Simulation summary

* HfZrSn₂S₈ (Cm): r²SCAN+D3(BJ)+SOC (remark: doubtful: it includes the strain energy of another functional's geometry) formation energy referenced to the P3m1 phases of ZrSnS₄ and HfSnS₄ 0.129 meV atom⁻¹